Simulation summary

Cs$_3$NaAg$_2$F$_9$ (P-3m1, trigonal) by r2SCAN shifted to the HSE06 gap → index of refraction at 589 nm for light polarized perpendicular to the c-axis 1.54, refractive index n$_c$ at 589 nm 3.70
Bi$_2$CuTaO$_6$ (P2$_1$/c, monoclinic) by r²SCAN → bismuth electric field gradient (V$_{zz}$) -41.1 ×10²¹ V/m², η$_Q$(Bi) 0.30, modulus of the bismuth nuclear quadrupole coupling e²Qq/h 419 MHz, highest ν$_{NQR}$(Bi) 69.3 MHz, copper electric field gradient (V$_{zz}$) 11.9 ×10²¹ V/m², η$_Q$(Cu) 0.36
RbPbVBr$_6$ (C2, monoclinic) by HSE → computed bandgap 2.14 eV
Sr$_2$LaMoO$_6$ (P2$_1$/c, monoclinic) by r2SCAN+U → average Sr Bader charge 1.62 e, average La Bader charge 2.09 e, average Mo Bader charge 2.67 e, average O Bader charge -1.33 e
Cs4UO2(PO4)2 (P42/nmc) by r²SCAN → average Cs Bader charge 0.89 e, average U Bader charge 3.09 e, average P Bader charge 3.84 e, average O Bader charge -1.43 e
Fe$_3$Al (triiron aluminide) (Immm, orthorhombic) by r²SCAN → minimum Fe–Fe interatomic distance 2.44 angstrom, Fe–Al nearest-neighbor distance 2.53 angstrom
Cs2TlCa2F7 (I4/mmm) by HSE → computed bandgap 6.40 eV
Ti$_6$Ni$_{16}$Si$_7$ (Fm-3m, cubic) by r²SCAN → interband ε$_2$ at 0.5 eV 103, interband ε$_2$ at 0.75 eV 64, interband ε$_2$ at 1 eV 38, interband ε$_2$ at 1.25 eV 27, interband ε$_2$ at 1.5 eV 32, interband ε$_2$ at 2 eV 24
Ca$_2$Ni$_4$AlGe$_3$ (P-4m2, tetragonal) by r²SCAN → interband ε$_2$ at 3 eV 7.3, interband ε$_2$ at 5 eV 6.8
BaHf2CuP4 (Cmcm) by r²SCAN → electronic DOS at the Fermi energy 0.31 per eV per atom
RhSi$_4$As$_4$ (P1, triclinic) by r²SCAN → elastic stiffness C44 42.8 GPa, elastic stiffness C55 37.6 GPa, elastic stiffness C66 53.4 GPa, elastic stiffness C14 2.4 GPa, elastic stiffness C15 -1.4 GPa, elastic stiffness C16 -1.9 GPa
KLi2Pu2O7 (C2/m) by r²SCAN → m*$_{DOS}$ (electrons) 7.0 m0, N$_C$ (300 K) 4.6e+20 cm⁻³, ΔE to next CB (same spin) 0.18 eV, hole effective mass m$_p$* 4.1 m0, m$_h$* (DOS) 5.6 m0, hole effective density of states (Nv) at 300 K 3.3e+20 cm⁻³